Computed values

N at the Cu(111)/N-terminated TiN(111) coincidence interface (minimum-energy interstitial site, 1 solute atom/0.66 nm², supercell matching 4:3 surface cells, rotation θ = 30°, ε(TiN) = -2.4%, -2.4%) was studied in r²SCAN (remark: not checked against measurements; an idealized interface, with no sites tried inside the TiN), where its solute binding energy relative to an interstitial site in bulk Cu, negative if bound equals -0.04 eV.
Within RPBE, C segregated at the Σ9 (221)[11̄0] symmetric tilt grain boundary in fcc Cu (1 solute atom per 0.77 nm²) (remark: the same calculation in r2SCAN missed its lab check) is found to have a segregation energy at the most stable site, relative to an interstitial site in bulk Cu (negative = favorable segregation) of -0.42 eV.
C at the Ta-terminated Cu(111)/B1-TaN(111) coincidence interface (1 solute per 0.72 nm², 13:9 surface unit cell match, twist angle 13.9°, TaN strain -2.3% and -2.3%) was studied in r²SCAN (remark: not checked against measurements; an idealized interface, with no sites tried inside the TaN; the partner has distorted), where its segregation energy at the most stable site, relative to an interstitial site in bulk Cu (negative = favorable segregation) equals -2.07 eV.
Within r²SCAN, C at the Cu(111)/α-quartz SiO₂(0001) coincidence interface with O-terminated SiO₂ (substituting on the most compressed Cu site, one solute atom per 0.66 nm², matched at 4:1 surface cells, rotated by 0°, SiO₂ strained by 2.8% and 2.8%) (remark: not checked against measurements; an idealized interface, with no sites tried inside the SiO2; a lower, rearranged form isn't counted; the solute relaxes over 1 Å off that site) is found to have a solute binding energy relative to an interstitial site in bulk Cu, negative if bound of 0.40 eV.
Within r²SCAN, O at the coincidence-site interface formed by Cu(111) and 3C-SiC(1̄1̄1̄) with C termination (substituting on the most compressed Cu site, one solute atom per 0.72 nm², matched at 13:9 surface cells, rotated by 13.9°, SiC strained by -1.4% and -1.4%) (remark: not checked against measurements; an idealized interface, with no sites tried inside the SiC) is found to have a solute binding energy relative to an interstitial site in bulk Cu, negative if bound of -0.88 eV.
Within r²SCAN, B segregant at the coincidence interface between Cu(111) and β-Si₃N₄(0001) (1 solute per 0.50 nm², 9:1 surface unit cell match, twist angle 0°, Si₃N₄ strain -0.3% and -0.3%) (remark: not checked against measurements; an idealized interface, with no sites tried inside the Si3N4) is found to have a segregation energy at the most stable site, relative to an interstitial site in bulk Cu (negative = favorable segregation) of -1.01 eV.
N at the coherent Cu(111)/bilayer h-BN interface (substituting on the most open Cu site, one solute atom per 0.66 nm², matched at 1:1 surface cells, rotated by 0°, BN strained by 0.7% and 0.7%) was studied in r2SCAN+rVV10 (remark: not checked against measurements; an idealized interface, with no sites tried inside the BN), where its solute binding energy relative to an interstitial site in bulk Cu, negative if bound equals 0.11 eV.
Within RPBE, N at the coincidence interface of Cu(111) with Ru(0001) (one solute atom per 0.72 nm², matched at 13:12 surface cells, rotated by 16.1°, Ru strained by -2.7% and -2.7%) (remark: not checked against measurements; an idealized interface, with no sites tried inside the Ru) is found to have a segregation energy at the most stable site, relative to an interstitial site in bulk Cu (negative = favorable segregation) of -1.75 eV.